Simulation summary

r2SCAN+rVV10 predicts that orthorhombic NaCHN4·H2O (Pmma, no. 51) has a ⟨V_Bader⟩(Na) of 8.5 Å3, a ⟨V_Bader⟩(C) of 7.8 Å3, a ⟨V_Bader⟩(O) of 20.2 Å3, a ⟨V_Bader⟩(N) of 13.6 Å3 and a ⟨V_Bader⟩(H) of 3.1 Å3.